Calculated properties

At the DFT-r2SCAN level, Rb8Fe2O7 (P21/c) shows a ΔH_f of -1.50 eV atom⁻¹.
At the r2SCAN+U level, MnCs2F3 (C2/m, no. 12) shows a ΔH_f of -2.54 eV atom⁻¹.
At the r2SCAN+U+rVV10 level, LiCoVO4 (Imma) shows a ΔH_f of -2.12 eV atom⁻¹.
According to DFT-r2SCAN, Cu2Rh13 (I4/mmm, no. 139) has a ΔH_f of 0.01 eV atom⁻¹.
According to DFT-PBE, TiV2Mn (F-43m) has a ΔH_f of -0.06 eV atom⁻¹.
According to r2SCAN+rVV10, Ga2NiLa (Cmmm, no. 65) has a ΔH_f of -0.68 eV atom⁻¹.
According to DFT-r2SCAN, Ni4ThSi (Cmmm, no. 65) has a ΔH_f of -0.60 eV atom⁻¹.
At the DFT-r2SCAN level, Al3VO12H12 (P1, no. 1) shows a ΔH_f of -1.79 eV atom⁻¹.
According to DFT-r2SCAN, Ba2CuOsO6 (I4/mmm) has a ΔH_f of -1.95 eV atom⁻¹.
According to r2SCAN+rVV10, RaSiO2S (P2_12_12_1, no. 19) has a ΔH_f of -2.73 eV atom⁻¹.
At the DFT-PBE level, Lu3O4I (P4/mmm, no. 123) shows a ΔH_f of -3.02 eV atom⁻¹.
At the DFT-PBE level, AuCsTe (Cmcm, no. 63) shows a ΔH_f of -0.71 eV atom⁻¹.